Within a mean-field microkinetic model on RPBE//rev-vdW-DF2 (worse than guessing on published processes), the Mo(N(CH3)2)4/Si2H6 thermal ALD process for Mo on Mo(111) (doses: 10 Pa for 2 s then 100 Pa for 10 s, with 5 s purges) (remark: this model missed its lab check; the model has no sink for the precursor's carbon, so any that stays limits growth; saturation is unsure, as dense layers rebuild the surface; no growth of Mo, with solid MoSi2 favoured; that may be false, as this functional puts deposition too far uphill) is found to have a net Mo growth per cycle (100 °C) of 0.00 atoms/nm², a net Mo growth per cycle (200 °C) of 0.00 atoms/nm², a net Mo growth per cycle (300 °C) of 0.00 atoms/nm² and a net Mo growth per cycle (400 °C) of 0.00 atoms/nm².

Within RPBE//rev-vdW-DF2, the reaction Ru(dmpd)2* → Ru(CH3C(CH)CHC(CH2)CH3)(dmpd)* + H* on Ru(0001) precovered with 1.3 dmpd per nm² (1.59 nm² cell, dmpd: 2,4-dimethylpentadienyl) (remark: the reactant is unbound in this method, so this means little) is found to have an activation barrier from the adsorbed reactant of 0.55 eV.